Simulation summary

Q: What does GGA-PBEsol give for ordered In0.25Ga0.25Al0.5P (Pmm2, orthorhombic)?
A: The lowest q = 0 optical phonon frequency ν_opt (minus sign if imaginary) is 72.51 cm-1, the directionally averaged lattice thermal conductivity κL at room temperature is 28.48 W/(m·K) and the mean κ_lat of the monoisotopic crystal at room temperature is 28.71 W/(m·K).

Task: estimate the r2SCAN+D3(BJ)-ATM result for Rb2TlInO4 (P2/m, monoclinic).
Answer: average volume per atom 16.0 Å³ per atom